Calculated properties

InCl3 adsorption complex on OH-covered amorphous HfO2, with 6.7 OH groups/nm², coverage 0.84 per nm², intact by RPBE-D3//r2SCAN+rVV10 (remark: not checked against measurements; one small patch, and a learned potential made the glass; counts from the monomer, though the vapour can be largely dimers) → adsorbate binding energy Eb (more negative = stronger binding) -1.72 eV
chlorine–technetium neutral-atom pair in isolation, lowest electronic state found by scalar-relativistic r2SCAN → energy difference ΔE between the second-lowest and lowest electronic configurations found at a separation of 0.25 Å 0.89 eV, energy difference ΔE between the second-lowest and lowest electronic configurations found at a separation of 0.3 Å 0.77 eV, energy difference ΔE between the second-lowest and lowest electronic configurations found at a separation of 0.35 Å 0.61 eV, energy difference ΔE between the second-lowest and lowest electronic configurations found at a separation of 0.45 Å 0.91 eV, energy difference ΔE between the second-lowest and lowest electronic configurations found at a separation of 0.5 Å 0.01 eV, energy difference ΔE between the second-lowest and lowest electronic configurations found at a separation of 0.6 Å 0.35 eV
4H-carborundum, H–H complex (H_i–H_i), in its lowest form at each charge by HSE06 (remark: the pair may not be bound; not checked against measurements) → shift of the defect formation energy on -1.5% hydrostatic volume change, q = +2, Fermi level pinned at the valence band maximum 138 meV, shift of the defect formation energy on +1.5% hydrostatic volume change, q = +2, Fermi level pinned at the valence band maximum -136 meV, change in defect formation energy at -2% biaxial strain in the (001) plane for charge state +2, with the Fermi level at the VBM 521 meV, change in defect formation energy at +2% biaxial strain in the (001) plane for charge state +2, with the Fermi level at the VBM -144 meV, ΔE_form (-1% strain, uniaxial stress ∥ [100], q = +2, EF at VBM, most stable orientation) 201 meV, ΔE_form (+1% strain, uniaxial stress ∥ [100], q = +2, EF at VBM, most stable orientation) 0 meV
H-terminated Ge(111) (one H per surface Ge atom), etch step (*Ge)3GeH + HF(g) + H2O(g) → (*Ge)3GeF + H2(g) + H2O(g) (HF replacing H, with H2O as the proton's relay), 1.25 nm² cell by HSE06-D3(BJ)//r2SCAN+rVV10 (remark: r2SCAN+rVV10 missed its lab check on barriers) → activation barrier relative to the adsorbed reactants 1.59 eV, barrier height relative to the separated reactants 0.95 eV, reverse activation energy relative to the adsorbed products 1.54 eV
nickel monotelluride [R-3m, #166], r2SCAN structure by r2SCAN (remark: without dispersion, so weakly bound layers or chains may lie too far apart) → a-axis ρ₀λ figure of merit in the constant-mean-free-path approximation 10.2 ×10⁻¹⁶ Ω m², ρλ along the c axis at constant λ 15.7 ×10⁻¹⁶ Ω m², ratio λ/⟨σ⟩ of mean free path to direction-averaged conductivity (constant λ) 11.6 ×10⁻¹⁶ Ω m²
Si on the Al site at the coincidence interface between Al3Sc(111) and O-terminated α-quartz SiO2(0001), one solute atom per 0.87 nm², matched at 3:4 surface cells, rotated by 30°, SiO2 strained by 1.7% and 1.7% by PBEsol (remark: not checked against measurements; an idealized interface, with no sites tried inside the SiO2; the partner has distorted; a lower structure may exist) → solute binding energy at the most stable site relative to a substitutional site in bulk Al3Sc, negative if bound -0.39 eV
low quartz (silicon dioxide), S–vacancy complex (SO–VO), net spin 1 μB at charge -1 and 0 μB at charge -2, in a metastable form at charge -1 by r2SCAN (remark: the same atoms are lower as another defect; it has rearranged away from the named sites) → configuration-coordinate difference ΔQ between the q = -1 and q = -2 equilibrium geometries 9.95 amu^½ Å, maximum ionic displacement between the -1 and -2 charge states 0.93 Å
Zr-substituted Ruddlesden-Popper Sr3Ti2O7 (1 Zr on Ti sites per 2 f.u.), stress-free, space group C2, the ideal Ruddlesden-Popper cell's axes a ≤ b by PBEsol (remark: the same calculation in PBEsol on the r2SCAN+rVV10 structure missed its lab check; its symmetry isn't settled) → ion-clamped dielectric constant in the a direction 5.19, electronic dielectric constant ε∞ along b 5.20, optical dielectric constant along the c axis 5.03
reactant complex of the gas-phase reaction MoCp2 + Si(NH2)4 → MoH(NHSi(NH2)3)Cp2, triplet; second reactant: a molecular model of an amino group; surface modeled: silicon nitride by ωB97X-D3(BJ) → entropy relative to the separated reactants at 298 K and 1 bar -145.9 J/(mol K), Σq_Hirshfeld (atoms of reactant 1) 0.01 e, α minus β electron population on the first reactant's atoms 1.98
gaseous InBr3⁻, doublet, anion of: indium tribromide by ωB97X-D3(BJ) → q_Hirshfeld(In) 0.20 e, Hirshfeld charge on each Br atom -0.40 e, Hirshfeld atomic spin population of indium 0.64, spin population (Hirshfeld) of each bromine atom 0.12
otherwise H-covered Ge(001)-2×1, reaction SiH2Cl2(g) → SiH2Cl* + Cl* (dissociative adsorption; SiH2Cl goes to the Ge atom and Cl to the Sn atom) at the two atoms of one dimer (bare Ge and bare Sn), 2.56 nm² cell by HSE06-D3(BJ)//r2SCAN+rVV10 with a ωB97M-V cluster correction (remark: r2SCAN+rVV10 missed its lab check on barriers; a barrierless path may exist) → activation barrier relative to the adsorbed state 0.76 eV, transition state energy with respect to the isolated reactants 0.15 eV, reverse barrier height Eb,rev 1.71 eV, overall activation energy, largest rise from any state to a later one 0.76 eV
model 2 of the SiO2/Si(001) interface, Si atom (bonded to 1 O at 1.62 Å, 1 H at 1.70 Å and 2 Si at 2.33 to 2.41 Å; bonded to the added H; 1.7 Å into the Si from the interface) at interstitial H (charge +1; 2.5 Å into the Si from the interface) in a stack by HSE06 (remark: one small model of the interface) → ground-state IAO charge of Si 0.78 e